Simulation summary

According to optB88-vdW//r2SCAN+rVV10, the reaction MoO2Cl2 → MoO2Cl* + Cl* at a full inhibitor layer of aniline (bound by aniline → C6H6N* + H*; 1.7 per nm²), less one molecule per cell, on adsorbate-free amorphous HfO2 (1.19 nm² of surface per supercell) (remark: not checked against measurements; one patch of a glass that a learned potential made; the reference layer relaxed to a lower form) has an energy of the adsorbed products relative to the separated reactants of -2.64 eV.
According to transition-state theory on r2SCAN+rVV10, the reaction HfCp(NMe2)3 → Hf(C5H5)(NMe2)2* + NMe2* (HfCp(NMe2)3 = (cyclopentadienyl)tris(dimethylamido)hafnium) at a full inhibitor layer of butyl(dimethylamino)dimethylsilane (bound by SiMe2(nBu)(NMe2) → SiC8H20N* + ½ H2; 1.9 per nm²) on bare ruthenium(0001) (surface cell area 1.57 nm², p = 10 Pa) (remark: not checked against measurements; a product has no bond to the surface, and might desorb; other bonds change too; the inhibitors move aside, over an unknown barrier; the product can fall back, so it assumes a further step that takes 1 s; with estimated vibrations) has a log10 of the net turnover frequency in s⁻¹ at 150 °C, neglecting competing reactions of -29.2, a log10 of the net turnover frequency in s⁻¹ at 250 °C, neglecting competing reactions of -26.0 and a log10 of the net turnover frequency in s⁻¹ at 350 °C, neglecting competing reactions of -25.0.
According to transition-state theory on r2SCAN+rVV10, the reaction [C6H6N]* + W(CO)6 → [C6H6N]W(CO)5* + CO at a full inhibitor layer of aniline (bound by aniline → C6H6N* + ½ H2; 4.5 per nm²) on clean TiN(100) (surface cell area 1.78 nm², p = 10 Pa) (remark: not checked against measurements; from a constrained structure, not a true saddle; its electronic state is in doubt; with estimated vibrations) has a base-10 logarithm of the unimolecular rate constant from the adsorbed state in s⁻¹ at 250 °C of -40.6.
At the transition-state theory on optB88-vdW//r2SCAN+rVV10 level, bis(hexafluoroacetylacetonato)copper adsorbed on a full inhibitor layer of (dimethylamino)trimethylsilane (bound by SiMe3(NMe2) + H* → SiC3H9* + C2H7N; 2.8 per nm²) on amorphous SiO2 surface with an OH density of 4.1 nm⁻² (surface cell area 1.45 nm², p = 10 Pa) (remark: not checked against measurements; crowded by its periodic images; one patch of a glass that a learned potential made; the slab has a lower form; with estimated vibrations) shows a log10 θeq of the intact molecule at 250 °C, neglecting reactions of -4.4.
At the transition-state theory on rev-vdW-DF2//r2SCAN+rVV10 level, the reaction Hf(OiPr)4 → Hf(OiPr)3* + OiPr* (Hf(OiPr)4 = tetraisopropoxohafnium) at a full inhibitor layer of aniline (bound by aniline → C6H6N* + ½ H2; 2.7 per nm²) on bare tungsten(110) (surface cell area 1.48 nm², p = 10 Pa) (remark: not checked against measurements; the product can fall back, so it assumes a further step that takes 1 s; with estimated vibrations) shows a log10 of the net turnover frequency in s⁻¹ at 150 °C, neglecting competing reactions of -14.9, a log10 of the net turnover frequency in s⁻¹ at 250 °C, neglecting competing reactions of -15.6 and a log10 of the net turnover frequency in s⁻¹ at 350 °C, neglecting competing reactions of -16.1.
According to r2SCAN+rVV10, the reaction HfCp(NMe2)3 → Hf(C5H5)(NMe2)2* + NMe2* (HfCp(NMe2)3 = (cyclopentadienyl)tris(dimethylamido)hafnium) at a full inhibitor layer of isopropanol (bound by iPrOH → C3H7O* + ½ H2; 3.4 per nm²), less one molecule per cell, on bare copper(111) (1.48 nm² of surface per supercell) (remark: the inhibitors move aside, over an unknown barrier) has a r‡(Hf–N) for the reacting atoms of 3.61 angstrom and a r‡(N–Cu) for the reacting atoms of 1.97 angstrom.